Simulation summary

clean NiAl(110), reaction [C4H9S]* + HfCl4 → Cl* + [C4H9S]HfCl3 at a full inhibitor layer of butanethiol (bound by BuSH → C4H9S* + ½ H2; 6.5 per nm²), supercell area of 0.92 nm² by rev-vdW-DF2//r2SCAN+rVV10 (remark: not checked against measurements) => reaction energy to the adsorbed products, relative to the separated reactants -0.03 eV